First-principles data

compound & system & method & remark & result \\
\hline
bare anatase TiO2(101) & surface Ti atom (bonded to 5 O, and to O of the adsorbate; 0.9 Å below the adsorbate-free surface's top heavy atom; one of 2 alike) beside intact adsorbed Mo(CO)6, coverage 0.86 per nm² & r2SCAN on r2SCAN+rVV10 geometries & less sure, as electrons probably drifted into a level that the hole pulls down & Bader charge on core-ionised Ti, counting the hole's positive charge 2.06 e \\
bare β-Si3N4(0001) & Ti atom (bonded to 4 O, and to N of the surface) of intact adsorbed Ti(OiPr)4, coverage 0.67 per nm² & r2SCAN on r2SCAN+rVV10 geometries & the surface is metastable, as it has a lower form & initial-state Bader charge of Ti (no core hole) 2.22 e \\
excess Ti atom in non-crystalline AlN & charge +1, mean over cells & DFT-r2SCAN & a learned potential made the glass; charge or spin leaves the guest in some cells & Bader charge of Ti at the transition state of migration 1.32 e; total magnetization at the diffusion saddle point 1 Bohr magnetons; minimum Ti–neighbour separation at the saddle point of the migration path 1.94 angstrom; strain energy of the amorphous host at the migration saddle point 6.37 eV \\
(001)-oriented monoclinic HfO2 between (001)-oriented Ti3AlC electrodes & Ti atom (bonded to 3 O at 2.17 to 2.39 Å, 2 Al at 2.59 to 3.01 Å and 1 Ti at 3.33 Å; 3.2 Å from the defect's centre; 1.0 Å outside the electrode's outer plane) at F on C's site (2.1 Å into the electrode from the electrode's outer plane) in a stack & DFT-r2SCAN & one small model of the interface; includes a wider rearrangement of the stack; the stack's own moments are left out & ground-state atoms-in-molecules (AIM) charge on Ti 1.14 e \\
bare C54-TiSi2(001) & surface Ti atom (bonded to 6 Si, and to N, O and C of the adsorbate; level with the adsorbate-free surface's top heavy atom) beside reacted Co(CO)3(NO) (split into C3CoO3 (on Si and Ti), N (on Si and Ti) and O (on Si and Ti)), coverage 0.64 per nm² & r2SCAN on r2SCAN+rVV10 geometries & the thin slab distorts; the surface is metastable, as it has a lower form; other products may be lower & initial-state Bader charge of Ti (no core hole) 1.43 e; Bader charge on core-ionised Ti, counting the hole's positive charge 1.03 e \\